Computed values

## Pd2BiSb [#57], 121Sb Mössbauer spectrum
r²SCAN results
isomer shift against InSb (Sb): -0.48 mm/s
quadrupole coupling (Sb): -1.53 mm/s
field gradient Vzz (Sb): 3.50 ×10²¹ V/m²
field gradient's asymmetry (Sb): 0.72

## EuSbBS4 [#62], 121Sb Mössbauer spectrum
r²SCAN results
isomer shift against InSb (Sb): -4.37 mm/s
quadrupole coupling (Sb): 12.57 mm/s
field gradient Vzz (Sb): -28.7 ×10²¹ V/m²
field gradient's asymmetry (Sb): 0.43

## KSrHgSb [#216], 121Sb Mössbauer spectrum
r2SCAN+rVV10 results
isomer shift against InSb (Sb): 0.74 mm/s
quadrupole coupling (Sb): 0.00 mm/s

## SrFeSbO5 [#15], 121Sb Mössbauer spectrum
r²SCAN results
isomer shift against InSb (Sb): 8.32 mm/s
quadrupole coupling (Sb): -0.60 mm/s
field gradient Vzz (Sb): 1.37 ×10²¹ V/m²
field gradient's asymmetry (Sb): 0.53

## La6Bi3SbSe2 [#12], 121Sb Mössbauer spectrum
r2SCAN+rVV10 results
isomer shift against InSb (Sb): 1.11 mm/s
quadrupole coupling (Sb): 0.94 mm/s
field gradient Vzz (Sb): -2.15 ×10²¹ V/m²
field gradient's asymmetry (Sb): 0.13

## Rb2InSbI6 [R3], 121Sb Mössbauer spectrum
r2SCAN+rVV10 results
isomer shift against InSb (Sb): -7.87 mm/s
quadrupole coupling (Sb): 0.08 mm/s
field gradient Vzz (Sb): -0.172 ×10²¹ V/m²
field gradient's asymmetry (Sb): 0.00

## Ca2FeSbO6 [#87], 121Sb Mössbauer spectrum
r²SCAN results
isomer shift against InSb (Sb): 8.30 mm/s
quadrupole coupling (Sb): -0.71 mm/s
field gradient Vzz (Sb): 1.61 ×10²¹ V/m²
field gradient's asymmetry (Sb): 0.00

## AgSbO3 [#12], 121Sb Mössbauer spectrum
r²SCAN results
isomer shift against InSb (Sb): 7.54 mm/s
quadrupole coupling (Sb): -1.91 mm/s
field gradient Vzz (Sb): 4.36 ×10²¹ V/m²
field gradient's asymmetry (Sb): 0.65

## Ca2NiSbO6 [#11], 121Sb Mössbauer spectrum
r²SCAN results
isomer shift against InSb (Sb): 8.10 mm/s
quadrupole coupling (Sb): -4.45 mm/s
field gradient Vzz (Sb): 10.1 ×10²¹ V/m²
field gradient's asymmetry (Sb): 0.85

## Nb4SnC2Sb [#187], 121Sb Mössbauer spectrum
r²SCAN results
isomer shift against InSb (Sb): 0.55 mm/s
quadrupole coupling (Sb): 7.51 mm/s
field gradient Vzz (Sb): -17.1 ×10²¹ V/m²
field gradient's asymmetry (Sb): 0.00

## In3SbS6 [P21/m], 121Sb Mössbauer spectrum
r2SCAN+rVV10 results
isomer shift against InSb (Sb): -7.18 mm/s
quadrupole coupling (Sb): 6.72 mm/s
field gradient Vzz (Sb): -15.3 ×10²¹ V/m²
field gradient's asymmetry (Sb): 0.04

## Y4SnSb3 [Pm-3m], 121Sb Mössbauer spectrum
r2SCAN+rVV10 results
isomer shift against InSb (Sb): 1.33 mm/s
quadrupole coupling (Sb): 0.78 mm/s
field gradient Vzz (Sb): -1.77 ×10²¹ V/m²
field gradient's asymmetry (Sb): 0.00

## LiSbS2 [#15], 121Sb Mössbauer spectrum
r²SCAN results
isomer shift against InSb (Sb): -5.54 mm/s
quadrupole coupling (Sb): 9.48 mm/s
field gradient Vzz (Sb): -21.6 ×10²¹ V/m²
field gradient's asymmetry (Sb): 0.87

## KSr2SbBr8 [#10], 121Sb Mössbauer spectrum
r2SCAN+rVV10 results
isomer shift against InSb (Sb): -9.81 mm/s
quadrupole coupling (Sb): -2.78 mm/s
field gradient Vzz (Sb): 6.34 ×10²¹ V/m²
field gradient's asymmetry (Sb): 0.11

## AuGeSb [#5], 121Sb Mössbauer spectrum
r2SCAN+rVV10 results
isomer shift against InSb (Sb): -0.47 mm/s
quadrupole coupling (Sb): -4.64 mm/s
field gradient Vzz (Sb): 10.6 ×10²¹ V/m²
field gradient's asymmetry (Sb): 0.31

## TiVSb [Pmmn], 121Sb Mössbauer spectrum
r²SCAN results
isomer shift against InSb (Sb): 2.40 mm/s
quadrupole coupling (Sb): -0.83 mm/s
field gradient Vzz (Sb): 1.90 ×10²¹ V/m²
field gradient's asymmetry (Sb): 0.37

## Tl5SbS6 [#12], 121Sb Mössbauer spectrum
r2SCAN+rVV10 results
isomer shift against InSb (Sb): -8.40 mm/s
quadrupole coupling (Sb): -0.72 mm/s
field gradient Vzz (Sb): 1.64 ×10²¹ V/m²
field gradient's asymmetry (Sb): 0.32

## Ca3AuSb [#11], 121Sb Mössbauer spectrum
r2SCAN+rVV10 results
isomer shift against InSb (Sb): 1.16 mm/s
quadrupole coupling (Sb): 3.89 mm/s
field gradient Vzz (Sb): -8.88 ×10²¹ V/m²
field gradient's asymmetry (Sb): 0.76

## La3SbI3 [#214], 121Sb Mössbauer spectrum
r2SCAN+rVV10 results
isomer shift against InSb (Sb): 1.27 mm/s
quadrupole coupling (Sb): -0.50 mm/s
field gradient Vzz (Sb): 1.15 ×10²¹ V/m²
field gradient's asymmetry (Sb): 0.00

## Tb3Au3Sb4 [I-43d], 121Sb Mössbauer spectrum
r²SCAN results
isomer shift against InSb (Sb): 0.48 mm/s
quadrupole coupling (Sb): 9.77 mm/s
field gradient Vzz (Sb): -22.3 ×10²¹ V/m²
field gradient's asymmetry (Sb): 0.00

## Pd8InSb2 [#12], 121Sb Mössbauer spectrum
r²SCAN results
isomer shift against InSb (Sb): 1.09 mm/s
quadrupole coupling (Sb): 3.71 mm/s
field gradient Vzz (Sb): -8.45 ×10²¹ V/m²
field gradient's asymmetry (Sb): 0.42

## AlZrSbO6 [P42nm], 121Sb Mössbauer spectrum
r²SCAN results
isomer shift against InSb (Sb): 8.43 mm/s
quadrupole coupling (Sb): 2.00 mm/s
field gradient Vzz (Sb): -4.57 ×10²¹ V/m²
field gradient's asymmetry (Sb): 0.24

## Ti5Ga2Sb2 [#64], 121Sb Mössbauer spectrum
r²SCAN results
isomer shift against InSb (Sb): 1.39 mm/s
quadrupole coupling (Sb): -3.52 mm/s
field gradient Vzz (Sb): 8.03 ×10²¹ V/m²
field gradient's asymmetry (Sb): 0.65

## La4InSb2 [#122], 121Sb Mössbauer spectrum
r2SCAN+rVV10 results
isomer shift against InSb (Sb): 1.19 mm/s
quadrupole coupling (Sb): -3.12 mm/s
field gradient Vzz (Sb): 7.12 ×10²¹ V/m²
field gradient's asymmetry (Sb): 0.37